Compound	Symmetry	Functional	Debye temperature (elastic) [K]
InAl3N3P	Pm	PET-OMAD-S (machine-learned potential)	541.8
Rb-K-Au-Bi compound Rb2KAu3Bi2	R-3m	HSE06	88.57
ordered InP0.4As0.6	C2	PBEsol	256.6
Na4H3F	I4/mmm	PBEsol	489.9
barium magnesium chromium oxide Ba2MgCrO6	Fm-3m	PBEsol	523.3
cesium lithium cerium chloride CsLi2CeCl6	R-3	PBEsol	169.1
Cd6S5Se	P31m	PBEsol	210.1
SrLa2S2F4	I4/mmm	HISS+SOC	392.1
KRb2TeF	P4/mmm	r2SCAN	198.9
SnC3Si6	Cm	PET-OMAD-S (machine-learned potential)	605.3
NbPt3	P4/mmm	r2SCAN	299.9
Ga2Al4N5P	P3m1	HSE06	701.7